Sc$_{2}$SbS in Pnma, #62 / r²SCAN / interband ε$_{2}$ at 3 eV 9.5 / interband ε$_{2}$ at 5 eV 7.8
TaVCr in Imma, #74 / r²SCAN / N_5d(E$_{F}$) of Ta in states/(eV·Ta atom) 0.22 / N_3d(E$_{F}$) of V in states/(eV·V atom) 0.49 / N_3d(E$_{F}$) of Cr in states/(eV·Cr atom) 0.49
Zr$_{2}$Co$_{2}$In in Cmmm, #65 / r²SCAN / d ln M/d ln V 1.40 / bulk modulus (K) 115 GPa
KTlCoCl$_{4}$ in P2$_{1}$/m, #11 / r²SCAN+U+rVV10 / average Bader charge of K 0.88 e / average Bader charge of Tl 0.75 e / average Bader charge of Co 1.19 e / average Bader charge of Cl -0.71 e